{"compound": "elementary step SiH3CH3* → SiH2CH3* + H* on the Si termination of tetragonal MoSi2(112) at 14.5 nm⁻² F precoverage", "system": "1.24 nm² cell", "method": "harmonic transition-state theory on optB88-vdW//rev-vdW-DF2", "remark": "the same calculation in rev-vdW-DF2 missed its lab check on clean surfaces' barriers; the layer has a lower arrangement that the search missed; the surface itself rearranges; the layer rearranges into a higher form than its reference, and a lower one may exist; may include a further rebuilding of the surface", "log10 of the unblocked reaction probability per gas-surface encounter at 300 °C (no blocking by the layer)": -7.9}
{"compound": "wurtzite GaN", "space_group": "P63mc", "system": "Os atom occupying a Ga lattice site (Os_Ga), net spin 0 μB at charge +1 and 1 μB at charge 0", "method": "HSE06 + one-dimensional multiphonon theory", "remark": "other routes probably dominate; such values missed their lab check badly, and real capture can be far faster", "direct nonradiative multiphonon electron capture cross section at T = 300 K, initial charge state +1 [cm²]": 4.3e-15, "direct nonradiative multiphonon electron capture cross section at T = 150 K, initial charge state +1 [cm²]": 7.1e-15, "direct nonradiative multiphonon electron capture cross section at T = 450 K, initial charge state +1 [cm²]": 3.1e-15, "Cn (300 K, direct multiphonon capture, defect charge q = +1 before capture) [cm³/s]": 1.1e-07, "Ea of the electron capture cross section around 300 K, defect initially in charge state +1 [eV]": -0.02}
{"compound": "Al-Y compound Al3Y", "space_group": "P63/mmc", "system": "Y self-interstitial (Y_i), Y-Al dumbbell on Al's site, oriented about ⟨1-10⟩", "method": "r²SCAN + dilute-defect thermodynamics with r²SCAN vibrations", "remark": "not checked against measurements", "lg cd at thermal equilibrium, 400 °C, stoichiometric material, cd per lattice site": -35.7, "log10 ceq (per lattice site) at 400 °C, Al-rich by 0.2 at.%": -42.5, "log10 ceq (per lattice site) at 400 °C, Y-rich by 0.2 at.%": -23.0}
{"compound": "wurtzite Ga0.67Sc0.33N(0001) capacitor with Mo-terminated MoN(0001) electrodes under short-circuit boundary conditions", "system": "8 cation planes thick, ordered alloy with zigzag chains of the rarer cation, NiAs-type MoN strained to fit the film, single domain, planes counted from the interface that the polarization points away from", "method": "r²SCAN+rVV10", "remark": "not checked against measurements; an interface reacted", "Fermi-level density of states of cation layer 1 [per eV per cation]": 0.099, "Fermi-level density of states of cation layer 2 [per eV per cation]": 0.020, "Fermi-level density of states of cation layer 3 [per eV per cation]": 0.0029, "Fermi-level density of states of cation layer 4 [per eV per cation]": 0.00065, "Fermi-level density of states of cation layer 5 [per eV per cation]": 0.00030, "Fermi-level density of states of cation layer 6 [per eV per cation]": 0.0014}